Ru3Ti3AsP2 (space group P-62m), spin-orbit: if heavy | isotropic Eliashberg theory in r²SCAN | Tc (isotropic Migdal–Eliashberg): 10.8 K
NaLi3Be2F8 (space group Pmma) | r2SCAN meta-GGA (remark: without LO-TO splitting) | highest phonon wavenumber at q = 0 (without LO–TO splitting): 910 1/cm
Cu4HfSi2 (space group P42/mnm) | the Boltzmann equation for a metal (on r²SCAN's electron-phonon coupling, with PBEsol's spin-orbit correction) | electronic mean free path ℓ at T = 300 K: 8.7 nm | phonon-limited electrical resistivity at 300 K: 20.70 μΩ cm | r2SCAN resistivity of a square wire of width 8 nm at 300 K, including any spin-orbit correction: 34.1 μΩ cm | Drude momentum relaxation time of electrons at 300 K in r2SCAN, with any spin-orbit coupling correction included: 13.4 fs | resistivity anisotropy ρ_max/ρ_min (r2SCAN, with any spin-orbit correction): 1.14 | electrical resistivity due to phonon scattering at 300 K in the direction of highest conductivity (r²SCAN plus any spin-orbit coupling correction): 19.05 μΩ cm
Be7SiN6 (space group P-4m2), temperature: 300 | r2SCAN meta-GGA | lattice thermal conductivity κL in the c direction at 300 K from the phonon BTE with the r2SCAN functional: 12.71 W/m-K